DFT results

crystal & symmetry & system & theory & remark & result \\
\hline
reaction Al(acac)(CH3)2* → Al(CH3)2* + acac* on Rh(211) & - & acac: acetylacetonate & r2SCAN+rVV10//rev-vdW-DF2 & the same calculation in rev-vdW-DF2 missed its lab check; only an estimate, as no saddle converged; the slab's lower magnetic state isn't used & reaction barrier measured from the adsorbed reactant 0.72 eV; E$_{a}$,app (from the gas-phase reactant) -2.11 eV \\
reaction Mo(C6H6)* → Mo(cyclo[CCHCHCHCHCH])* + H* on Mo(321) & - & - & r2SCAN+rVV10//rev-vdW-DF2 & this method puts whole depositions too far uphill & reaction energy with each species adsorbed separately -0.45 eV \\
reduced-density amorphous InGaZnO$_{4}$ (ρ = 5.53 g cm⁻³) & - & O atom (neighbours Ga at 1.85 Å (which has 4 O), Zn at 1.92 Å (4 O), In at 2.14 Å (5 O), Zn at 2.42 Å (3 O); 2.54 Å from the defect) at an O vacancy (charge 0; the missing O was bonded to 1 Ga and 2 Zn; nearest metals Zn at 1.7 Å, Ga at 1.9 Å, Zn at 2.5 Å, Zn at 3.3 Å and Ga at 3.8 Å) & HSE06 on r2SCAN geometries & such values missed their lab check; a learned potential made the glass; it may ionize in a larger cell & C_Q(¹⁷O) 4.08 MHz; asymmetry η$_{Q}$ of the quadrupole coupling tensor 0.59 \\
bare Ir(111) & - & tricarbonyl(trimethylenemethane)ruthenium adsorbed, 1.02 nm² cell & transition-state theory on optB88-vdW//r2SCAN+rVV10 & not checked against measurements; the adsorbed molecule has a nearly broken bond & Arrhenius E$_{des}$ for intact molecular desorption at 250 °C 2.92 eV; log10 of the molecular desorption rate constant in s⁻¹ at 150 °C -16.1; log10 of the molecular desorption rate constant in s⁻¹ at 250 °C -9.4; log10 of the molecular desorption rate constant in s⁻¹ at 350 °C -4.9; log10 of the molecular desorption rate constant in s⁻¹ at 450 °C -1.7 \\
solid Cu2(C7H12N3)2 (C7H12N3 has SMILES C1CN=C2[N-]CCCN2C1) & - & molecular solid, space group: P21/c, formula units per primitive cell: 2 & rev-vdW-DF2 & - & D$_{calc}$ 1.752 g cm⁻³; lattice repeat distance along the unique axis 12.288 Å; wavenumber of the softest optical mode at Γ 27 cm⁻¹ \\
silyl-transfer reaction SiCl(CH$_{3}$)$_{3}$ + SiH$_{4}$ → CH$_{3}$Si(CH$_{3}$)$_{2}$SiH$_{3}$ + HCl in the gas phase & - & - & ωB97X-D3(BJ) & - & reaction entropy ΔS$_{r}$ (298 K, 1 bar) 11.0 J/(mol K); reaction zero-point energy change ΔE$_{ZPE}$ -3.5 kJ/mol \\
As3 W2 & C2/m, #12 & r2SCAN-optimized geometry with lattice parameters b < c < a & LAK + Boltzmann transport with a constant mean free path & not checked against measurements & three-axis average of the transverse orbital MR at a field-mean free path product of 100 T nm 2.1 %; three-axis average of the transverse orbital MR at a field-mean free path product of 1000 T nm 71 %; longitudinal orbital magnetoresistance Δρ/ρ at Bℓ = 100 T nm, averaged over three axes 1.2 %; longitudinal orbital magnetoresistance Δρ/ρ at Bℓ = 1000 T nm, averaged over three axes 30 % \\
the gas-phase reaction MgI2 + H2O → MgI(OH) + HI & - & - & ωB97M(2)//PBE0-D3(BJ) & not checked against measurements & reaction enthalpy at 298 K 81.6 kJ/mol \\
a-SiO$_{2}$ (4.1 OH/nm²) & - & reaction O-H* + HBpin → O-B(pin)* + H2 (HBpin = pinacolborane), 1.45 nm² surface unit cell, gas-phase pressure of 10 Pa & transition-state theory on HSE06-D3(BJ)//r2SCAN+rVV10 & not checked against measurements; one patch of a glass that a learned potential made; the slab has a lower form & log10 of the desorption rate constant of the gaseous product in s⁻¹ at 250 °C 12.8 \\
sinoite (Si$_{2}$N$_{2}$O) & - & N$_{O}$ defect, charge -1, atom: N with 2 Si at 1.62 Å, part of the defect & r2SCAN & - & ground-state partial charge on nitrogen from Bader analysis -2.23 e; shift in the QTAIM atomic charge of N from its value in the defect-free crystal 0.08 e \\
bare Ru(0001) & - & (cyclopentadienyl)trimethoxohafnium adsorbed on a full inhibitor layer of acetic acid (bound by AcOH → C2H3O2* + ½ H2; 7.6 per nm²), less one molecule per cell,, 1.57 nm² cell & optB88-vdW//r2SCAN+rVV10 & not checked against measurements & molecular E$_{ads}$, negative for exothermic adsorption -0.96 eV \\
reaction Al(C2H5)3* → Al(C2H5)2* + C2H5* on Al-terminated θ-CuAl2(001) precovered with 1.1 dmap per nm² & - & 1.83 nm² cell, dmap: 1-dimethylamino-2-propoxide & RPBE//rev-vdW-DF2 & the saddle has no imaginary mode on a rigid slab; the saddle is mainly another motion than the bond's breaking; the clean surface's cell may differ in width & transition-state energy relative to that on the clean surface, both referenced to the gas phase 0.23 eV \\
diamond cubic Si & Fd$\bar{3}$m, #227 & Ti$_{i}$ defect, charge +2, spin 1, about C3v symmetry, nucleus: Si with 4 Si at 2.35 to 2.36 Å, 4.51 Å from the atom with the most spin, mean of 6 alike & DD-PBE0 on HSE06 geometries & the isotropic part lacks core polarization & isotropic ²⁹Si hyperfine parameter A$_{iso}$ -5.36 MHz; axial spin-dipolar term b of the ²⁹Si A-tensor (A∥ = a$_{iso}$ + 2b) -0.21 MHz \\
rock-salt MgO & - & Mn$_{Mg}$ defect, charge-neutral, N↑ − N↓ = 5 & r2SCAN & - & off-centre shift of manganese relative to the lattice site 0.00 Å \\
amorphous Si$_{36}$F$_{8}$O$_{68}$ representing fluorosilicate glass (SiOF) with 7 at.% F & - & reaction Si-F + HF → Si-F + HF of one molecule with one Si-F bond, at one 1.58 Å bond picked for a low transition state, with the attacked Si bonded to F at 1.58, O at 1.60, O at 1.61 and O at 1.61 Å, and the leaving F to Si at 1.58 Å, the 2nd of 2 such & PBE0-D3(BJ) on r2SCAN+rVV10 geometries & the same calculation in r2SCAN+rVV10 missed its lab check on reaction energies; the glass is a bond-switching model; an exchange, so it measures only a rearrangement of the glass & ΔE$_{rxn}$ (vs. free molecule + empty glass, by-product removed to the gas phase, negative = favourable) 0.00 eV \\
perovskite SrTiO3 & - & (110) film at -1% biaxial strain, space group Cm, pseudocubic axes a ≤ b & PBEsol & not checked against measurements; functionals disagree on whether it's polar; the cell is polar, so this may be a frozen ferroelectric's response; its symmetry isn't settled; omits the quantum motion that keeps real SrTiO3 non-polar & ionic contribution to the polarization based on formal charges 7.3 μC/cm² \\